Calculated properties

Q: What does r²SCAN give for a neutral Rh vacancy in YRhAuAg (space group Pmmm) (32-atom cell)?
A: The average outward movement of the atoms coordinating the defect site is 0.015 Å and the largest host-atom relaxation distance is 0.077 Å.